Formula & Symmetry & Functional & Atomic volume [Å3/atom] \\
\hline
monoclinic In2Ga3AlSb3As3 & Cm & r2SCAN & 27.6 \\
AlGaP2 & P-4m2 & PET-MAD-S 1.6+D3(BJ) (machine-learned potential) & 20.1 \\